Calculated properties

* Cd₂TiGeO₆ [R3]: MACE-MPA-0 (machine-learned potential) elastic constant C44 28.65 GPa